Calculated properties

IrK₂O₄ (space group C2/m) by DFT-r2SCAN → volume 14.7 Å³/atom